calcium pyroniobate (C2/m, #12) by DFT-r2SCAN → lowest optical phonon at the zone centre (negative if imaginary) 81.00 cm⁻¹, mean lattice thermal conductivity at 300 K 4.673 W/(m K), mean lattice thermal conductivity at 300 K with a single isotope of each element 4.681 W/(m K)
Ag4S3O3 (P1), -1% biaxial strain in the (100) plane by DFT-r2SCAN → energy relative to the unstrained cell 0.837 meV/atom, mean in-plane stress, positive in tension -0.768 GPa
niobium diselenide (P42/mnm, #136), at 2.5 GPa by DFT-r2SCAN (remark: without LO-TO splitting) → top optical phonon 287 cm-1
KRhSe2 (P-3m1) by DFT-PBEsol → hole mass (harmonic mean over directions) 1.291 m_e, shear modulus (Hill average) 30.96 GPa, Young's modulus (Hill average) 78.94 GPa, elastic constant C11 114.9 GPa, elastic constant C12 42.59 GPa
RbNaTeBr4Cl2 (C2, #5) by DFT (LDA) → energy of formation -1.28 eV/atom
LiAgSc2S4 (I-4) by AM05 → volume 23.1 Å³/atom
CsAlTe2 (C2, #5) by B3PW91 → calculated band gap 3.42 eV
ScIn2S4Br (C2/m, #12) by DFT-PBEsol → energy of formation -0.91 eV/atom
Ru4ZrGe3 (Im-3m, #229) by DFT-PBEsol → longitudinal speed of sound in a polycrystal 5.612 km/s, transverse speed of sound in a polycrystal 2.679 km/s, elastic Debye temperature 370.2 K
Pd3AgCu2 (P-3m1), +1.2% shear strain between [11-20] and [0001] by DFT-PBEsol (remark: without LO-TO splitting) → top optical phonon 253 cm-1
NiAuCd2 (R3m) by PET-OMat-S (machine-learned potential) → volume 17.9 Å³/atom
Y2ZnSb (Amm2, #38) by PET-OMAD-S (machine-learned potential) → bulk modulus 63 GPa
PtNiCuAl3 (P4mm, #99) by MACE-MPA-0 (machine-learned potential) → volume 13.2 Å³/atom
Be2TeSe (Cmmm, #65) by DFT-PBEsol → static permittivity 8.1
MgFe2O3 (C2/m) by AM05 (remark: not the ground state) → net moment 0.00 μB/atom
Zn2SSe (Cm, #8) by GLLB-SC → calculated band gap 2.76 eV
SrMg2Sb2 (I4/mmm, #139), on the lattice of SrMg2Bi2 by HSE06+BSE → median energy of the optical transitions 3.002 eV
CsLi2F3 (Immm, #71) by DFT-HSE06 → lowest optical phonon at the zone centre (negative if imaginary) 80.62 cm⁻¹
InAlN2 (R-3m, #166), +0.8% biaxial strain in the (11-20) plane by PBEsol on HSE06 bands + SOC → electron mobility at 300 K (mean over directions) 1138 cm²/(V s), electron mobility at 300 K (in the strained plane, on average) 1175 cm²/(V s), electron mobility at 300 K (normal to the strained plane) 1065 cm²/(V s), hole mobility at 300 K (mean over directions) 62.12 cm²/(V s), hole mobility at 300 K (in the strained plane, on average) 68.29 cm²/(V s), hole mobility at 300 K (normal to the strained plane) 49.79 cm²/(V s)
Ta6C5 (C2/m) by DFT-PBEsol → energy of formation -0.72 eV/atom
Mn3SnGe2 (P6/mmm, #191) by DFT-r2SCAN → lowest optical phonon at the zone centre (negative if imaginary) 93.32 cm⁻¹
Ba2LaRuO6 (R-3, #148), +2% uniaxial strain along [11-20] by HISS (remark: not the ground state) → calculated band gap 3.18 eV
Mg6AlGa (P4/mmm) by LAK → calculated band gap 0.00 eV
Ta3Co (P4/mmm) by EAM (force field) → bulk modulus 161 GPa